DFT results

Compound & Symmetry & Case & Functional & Remark & Result & experimental value \\
\hline
Ga4AlSb5 & R3m & (11-20) surface, 6.6 Å film & r²SCAN+D3(BJ) & doubtful: it includes the strain energy of another functional's geometry & surface formation energy 0.7 J/m^2 & - \\
L12 AuCu3 & Pm-3m & (111) surface, 8.6 Å film & MS2 & - & average DOS within approximately ±0.2 eV of the Fermi level 0.287 states/eV per atom & - \\
Mg$_{2}$CdZnO$_{4}$ & P4mm & - & DFT-PBEsol & - & formation energy per atom -1.9 eV atom⁻¹ & - \\
AlN & F-43m & - & HSE06@PBE & - & calculated E$_{gap}$ 4.6 eV & band gap 5.4 eV (zincblende, 298 K) \\